HSE06+D3 predicts that a sheet of In2Po5 in C2/m (1 layer) has a cleavage energy E$_{cl}$ of 0.2 J/m^2.
r2SCAN+D3(BJ) predicts that a sheet of ordered Hf$_{0.25}$Zr$_{0.5}$Ti$_{0.25}$S$_2$ in P2 (2 layers) has a cleavage energy E$_{cl}$ of 0.4 J/m^2.
rVV10 predicts that a sheet of W2N3 in P63/mmc (2 layers) has a cleavage energy E$_{cl}$ of 0.6 J/m^2.
HSE06+D3 gives a sheet of ordered W$_{0.5}$Mo$_{0.5}$S$_2$ in Cm (1 layer) a cleavage energy E$_{cl}$ of 0.3 J/m^2.
PET-MAD-S 1.6+D3(BJ) (machine-learned potential) predicts that a sheet of SbAt$_3$ in R$\bar{3}$ (1 layer) has a cleavage energy E$_{cl}$ of 0.2 J/m^2.
HSE06+D3 gives a sheet of copper(II) tetracyanoborate in C2/m (1 layer) a cleavage energy E$_{cl}$ of 0.4 J/m^2.
r2SCAN+D3(BJ) predicts that a sheet of PH$_4$I in P4/nmm (2 layers) has a cleavage energy E$_{cl}$ of 0.9 J/m^2.
r2SCAN+D3(BJ) predicts that a sheet of InAlS3 in Cmc21 (2 layers) has a cleavage energy E$_{cl}$ of 0.3 J/m^2.
rVV10 predicts that a sheet of Hf$_3$VSe$_6$Te$_2$ in Pm (1 layer) has a cleavage energy E$_{cl}$ of 0.4 J/m^2.
r2SCAN+D3(BJ) predicts that a sheet of ordered MoSe$_{0.5}$Te$_{1.5}$ in Pm (1 layer) has a cleavage energy E$_{cl}$ of 0.4 J/m^2.
r2SCAN+D3(BJ) gives a sheet of ordered Hf$_{0.5}$Zr$_{0.25}$Ti$_{0.25}$Se$_2$ in P2/m (2 layers) a cleavage energy E$_{cl}$ of 0.4 J/m^2.
optB88-vdW predicts that a sheet of TiPtSe$_4$ in C2/m (1 layer) has a cleavage energy E$_{cl}$ of 0.4 J/m^2.
HSE06+D3 predicts that a sheet of cadmium(II) bromide in R$\bar{3}$m (2 layers) has a cleavage energy E$_{cl}$ of 0.1 J/m^2.
rVV10 predicts that a sheet of Ni$_3$GaTe$_2$ in P6$_3$/mmc (4 layers) has a cleavage energy E$_{cl}$ of 0.6 J/m^2.
rVV10 gives a sheet of AlPS4 in C2/m (1 layer) a cleavage energy E$_{cl}$ of 0.3 J/m^2.
r2SCAN+D3(BJ) predicts that a sheet of TiMo2S5Se in Cm (1 layer) has a cleavage energy E$_{cl}$ of 0.5 J/m^2.